r2SCAN run on TeZn, Ge dopant on a Zn site, net magnetization 0 μB (q = +2), 1 μB (q = +1) (remark: this method missed its lab check) finished: charge-state transition level (1+/2+) referenced to the VBM = 0.21 eV, charge-state transition level (1+/2+) under the CBM = 1.59 eV
transition-state theory on RPBE run on isolated W adatom on 2 ML of pseudomorphic Pd on Ru(0001) (remark: not checked against measurements; the added element's arrangement is assumed; the prefactor is assumed, and may be tenfold off) finished: single-path hopping rate in the most favorable direction at 25 °C = 6.3e+09 s⁻¹, single-path hopping rate in the most favorable direction at 100 °C = 3.2e+10 s⁻¹, single-path hopping rate in the most favorable direction at 250 °C = 2.1e+11 s⁻¹, single-path hopping rate in the most favorable direction at 400 °C = 6.6e+11 s⁻¹
optB88-vdW//rev-vdW-DF2 run on reaction Cu(acac)2(g) + 3/2 [AlCl3]2(g) + 5/2 H2(g) → CuAl(s) + 2 Al(acac)Cl2(g) + 5 HCl(g), acac: acetylacetonate (remark: this method missed its lab check, putting depositions too far uphill) finished: reaction energy (electronic) = 1.17 eV, Gibbs free energy change at 200 °C for gaseous reactants and products each at 1 bar = -0.21 eV, Gibbs free energy change at 300 °C for gaseous reactants and products each at 1 bar = -0.50 eV, Gibbs free energy change at 400 °C for gaseous reactants and products each at 1 bar = -0.78 eV
r2SCAN on HSE06 geometries run on AlN, Ti dopant on an Al site, charge 0, spin 1/2, about Cs symmetry, nucleus: Al with 4 N at 1.86 to 1.90 Å, 3.17 Å from the atom with the most spin, mean of 2 alike finished: ²⁷Al quadrupolar coupling constant = 1.99 MHz, ∫(ρ↑ − ρ↓) dV over the atom's Voronoi cell = 0.006 electrons